{"compound": "cubic scandium oxide", "system": "Mg_Sc–Vac_O complex, charge +1, on the Sc site with 6 O at 2.08 to 2.16 Å", "method": "r²SCAN", "remark": "such values missed their lab check", "initial-state O 1s core-level binding-energy shift relative to the perfect crystal, averaged over 2 atoms 2.0 Å from the defect center [eV]": 0.14, "defect-induced change in the 1s binding energy of one oxygen atom 2.4 Å from the center of the defect (initial-state model, relative to the perfect crystal) [eV]": -0.08, "defect-induced change in the 1s binding energy of one oxygen atom 2.6 Å from the center of the defect (initial-state model, relative to the perfect crystal) [eV]": -0.15, "defect-induced change in the 1s binding energy of one oxygen atom 3.0 Å from the center of the defect (initial-state model, relative to the perfect crystal) [eV]": -0.13, "defect-induced change in the 1s binding energy of one oxygen atom 3.1 Å from the center of the defect (initial-state model, relative to the perfect crystal) [eV]": 0.41, "defect-induced change in the 1s binding energy of one oxygen atom 3.2 Å from the center of the defect (initial-state model, relative to the perfect crystal) [eV]": 0.58}
{"compound": "monoclinic HfO2", "space_group": "P21/c", "system": "Lu on Hf's site next to Ti on Hf's site, charge -1", "method": "r²SCAN", "remark": "such values missed their lab check", "initial-state chemical shift of the oxygen 1s binding energy, referenced to the perfect lattice, for the atom with the higher value of 2 distinct kinds lying 4.1 Å from the centre of the defect [eV]": -0.30}
{"compound": "HfZrO4", "space_group": "Pc", "system": "La on Zr's site next to interstitial H, polar orthorhombic phase, Hf and Zr in alternate (001) planes, charge 0", "method": "r²SCAN", "remark": "such values missed their lab check", "defect-induced change in the 1s binding energy of one oxygen atom 1.2 Å from the center of the defect (initial-state model, relative to the perfect crystal) [eV]": 1.45, "defect-induced change in the 1s binding energy of one oxygen atom 2.1 Å from the center of the defect (initial-state model, relative to the perfect crystal) [eV]": -0.29, "defect-induced change in the 1s binding energy of one oxygen atom 2.3 Å from the center of the defect (initial-state model, relative to the perfect crystal) [eV]": -0.21, "defect-induced change in the 1s binding energy of one oxygen atom 2.5 Å from the center of the defect (initial-state model, relative to the perfect crystal) [eV]": -0.30, "defect-induced change in the 1s binding energy of one oxygen atom 2.8 Å from the center of the defect (initial-state model, relative to the perfect crystal) [eV]": -0.34, "defect-induced change in the 1s binding energy of one oxygen atom 2.9 Å from the center of the defect (initial-state model, relative to the perfect crystal) [eV]": 0.08}
{"compound": "monoclinic zirconia", "system": "N_O–Ta_Zr complex, charge 0, on the O site with 4 Zr at 2.15 to 2.27 Å", "method": "r²SCAN", "remark": "such values missed their lab check", "initial-state O 1s core-level binding energy shift relative to the pristine crystal, averaged over 2 atoms at 2.2 Å from the defect center (lower value of 2 inequivalent site types at that distance) [eV]": 0.09, "initial-state chemical shift of the oxygen 1s binding energy, referenced to the perfect lattice, for the atom with the higher value of 2 distinct kinds lying 2.2 Å from the centre of the defect [eV]": 0.23, "defect-induced change in the 1s binding energy of one oxygen atom 2.6 Å from the center of the defect (initial-state model, relative to the perfect crystal) [eV]": 0.33, "defect-induced change in the 1s binding energy of one oxygen atom 2.7 Å from the center of the defect (initial-state model, relative to the perfect crystal) [eV]": 0.19, "defect-induced change in the 1s binding energy of one oxygen atom 3.1 Å from the center of the defect (initial-state model, relative to the perfect crystal) [eV]": 0.05, "defect-induced change in the 1s binding energy of one oxygen atom 3.2 Å from the center of the defect (initial-state model, relative to the perfect crystal) [eV]": -0.01}
{"compound": "tetragonal germanium dioxide", "system": "Sb_Ge–Vac_O complex, charge +1", "method": "r²SCAN", "remark": "such values missed their lab check", "defect-induced change in the 1s binding energy of one oxygen atom 4.4 Å from the center of the defect (initial-state model, relative to the perfect crystal) [eV]": 0.67}